Computed values

DFT (LDA) run on Bi2SnZn (space group I-42d), +0.75% uniaxial strain along [001] finished: electronic DOS in a window of about ±0.2 eV centered on the Fermi energy = 0.117 states/eV per atom, E_strained − E_unstrained = 0.204 meV/atom, uniaxial tensile stress (negative in compression) = 0.283 GPa
r2SCAN+D3(BJ) run on Sn3TiS3Se5 (space group P3m1), -0.8% uniaxial strain along [1-100] (remark: doubtful) finished: wavenumber of the lowest-lying optical phonon at the Brillouin zone centre (negative if imaginary) = 15.42 cm^-1
r2SCAN+D3(BJ)-ATM run on AuK3Se2 (space group R-3c) finished: computed Eg = 2.5 eV
DFT (PBEsol) run on tetragonal YNbO4 (space group I41/a), +0.75% uniaxial strain along [001] finished: wavenumber of the lowest-lying optical phonon at the Brillouin zone centre (negative if imaginary) = 99.61 cm^-1, direction-averaged optical dielectric constant = 4.843, zero-frequency electronic refractive index (directional average) = 2.201, Δn (ne − no) = -0.063
Stillinger-Weber (force field) run on Cd4SSe2Te (space group R3m), -1% biaxial strain in the (10-10) plane finished: wavenumber of the lowest-lying optical phonon at the Brillouin zone centre (negative if imaginary) = 44.85 cm^-1
SevenNet-l3i5 (machine-learned potential) run on SnGe5 (space group P3m1), at 4.5 GPa finished: mean atomic volume = 24 Å³ per atom
rev-vdW-DF2 run on ordered Hf0.5Zr0.5Hg (space group P4mm) finished: ΔEf = -0.1 eV per atom
DFT (r2SCAN) run on Sn3ZnO4 (space group Pmm2) finished: computed lowest direct band-gap energy E_dir = 1.917 eV